Calculated properties

Formula & Symmetry & System & Functional & Remark & Result \\
\hline
diamond (C) & - & substitutional Zn dopant (Zn(C)), net charge -2 e & DFT-r2SCAN & - & d_Zn–C (4 nearest C) 1.79 Å; k_stretch(Zn–C) for the 4 nearest C atoms 22.3 eV/Å² \\
3C-SiC & F-43m & Zn on Si's site, neutral, 2 unpaired electrons & DFT-HSE06 & rough, as its spin state depends on the k-points & dNN(Zn–C) 1.96 Å; radial force constant of the shortest Zn–C pair 9.4 eV/Å²; zinc–carbon separation for the 2nd through 4th closest neighboring carbon atoms 2.08 Å; k_stretch(Zn–C) for the 2nd–4th closest C atoms to Zn 3.2 eV/Å² \\